| Formula | Symmetry | System | Method | Remark | ω<sub>max</sub>(Γ) [1/cm] |
|---|---|---|---|---|---|
| SrCaAu<sub>2</sub>Zn | #44 | ε = +2% along [001], all other strain components zero | HSE06 hybrid DFT | without LO-TO splitting | 148 |
| HfAuCu | #129 | - | HSE06 hybrid DFT | without LO-TO splitting | 193 |
| ordered Rb<sub>0.5</sub>Cs<sub>0.25</sub>K<sub>0.25</sub>AgTe | #12 | - | DFT (PBEsol) | without LO-TO splitting | 153 |
| La<sub>3</sub>In<sub>2</sub>Ga | #164 | -0.75% strain applied along the [11-20] axis | r2SCAN meta-GGA | without LO-TO splitting | 142 |
| InCoF6 | R-3 | - | MACE-MPA-0 (machine-learned potential) | without LO-TO splitting | 545 |
| In<sub>5</sub>N<sub>3</sub>As<sub>2</sub> | #5 | - | PET-OMAD-S (machine-learned potential) | without LO-TO splitting | 508 |
| MoB | I41/amd | - | HSE12 | without LO-TO splitting | 692 |
| SnZrCl6 | R-3 | +1.6% uniaxial strain along [0001] | r2SCAN meta-GGA | without LO-TO splitting | 323 |
| Ba<sub>2</sub>CuNiO<sub>4</sub> | #12 | - | DFT (PBEsol) | without LO-TO splitting | 565 |
| PbSi<sub>2</sub> | #10 | - | DFT (PBEsol) | without LO-TO splitting | 442 |
| PbCdSe<sub>2</sub> | #156 | - | r²SCAN+rVV10 | without LO-TO splitting | 218 |
| RbLaIn2Cl6 | R3 | - | HSE06 hybrid DFT | without LO-TO splitting | 240 |
| TiIrAuCu | #47 | - | DFT (PBEsol) | without LO-TO splitting | 241 |
| ordered Mg<sub>0.2</sub>Zn<sub>0.8</sub>S<sub>0.2</sub>Te<sub>0.8</sub> | #82 | - | MACE-MPA-0 (machine-learned potential) | without LO-TO splitting | 256 |
| cubic Sr₃AsBr₃ | Pm-3m, No. 221 | cell parameters taken from Sr₃SbBr₃ | HSE06 hybrid DFT | without LO-TO splitting | 123 |
| Cu<sub>10</sub>InSn | #12 | biaxially strained by -2.4% in the (010) plane, cell otherwise fixed | r2SCAN meta-GGA | without LO-TO splitting | 265 |
| Ca<sub>2</sub>Y<sub>4</sub>SO<sub>7</sub> | #160 | cell parameters taken from Ca<sub>2</sub>In<sub>4</sub>SO<sub>7</sub> | r²SCAN+D3(BJ)-ATM | without LO-TO splitting | 606 |
| InYAuAg | #216 | - | DFT-LDA | without LO-TO splitting | 166 |
| YInSc<sub>2</sub>Al<sub>2</sub>N<sub>6</sub> | #8 | strained +4.5% in shear between [001] and [010] | r2SCAN meta-GGA | without LO-TO splitting | 688 |
| Tl2BaSn2Te4 | C2/m | +1.5% uniaxial strain along [010] | r2SCAN meta-GGA | without LO-TO splitting | 148 |
| Hf<sub>2</sub>TiTe<sub>6</sub> | #148 | - | rVV10 | without LO-TO splitting | 203 |
| Au3AsTe4 | I-42m | on the lattice of Cu3AsTe4 | DFT (PBEsol) | without LO-TO splitting | 231 |
| Y<sub>2</sub>SnN<sub>2</sub> | #139 | - | MACE-MPA-0 (machine-learned potential) | doubtful: it relaxed to a cell whose proportions differ from the given one's by over 8%; without LO-TO splitting | 457 |
| B19 MoRh | - | +1.2% strain applied along the [010] axis | r2SCAN meta-GGA | without LO-TO splitting | 217 |
| BaMgBiF | #129 | (001)-plane biaxial strain: +1% | r2SCAN meta-GGA | without LO-TO splitting | 267 |
| In2AlGaS4 | P1 | on the lattice of In2AlGaSe4 | r2SCAN meta-GGA | without LO-TO splitting | 417 |
| AgBi<sub>3</sub>S<sub>6</sub> | #2 | ε = +1.6% along [010], all other strain components zero | r2SCAN meta-GGA | without LO-TO splitting | 311 |
| AgInGeSe<sub>4</sub> | #82 | - | DFT-LDA | without LO-TO splitting | 273 |
| Mg<sub>3</sub>Co<sub>4</sub>Si<sub>4</sub> | #217 | - | DFT (PBEsol) | without LO-TO splitting | 530 |
| GaAl<sub>2</sub>BP<sub>4</sub> | #156 | - | r2SCAN meta-GGA | without LO-TO splitting | 700 |
| In3Al3P5As | Cm | - | r2SCAN meta-GGA | without LO-TO splitting | 436 |
| GaAl2N3 | Imm2 | - | DFT (PBEsol) | without LO-TO splitting | 719 |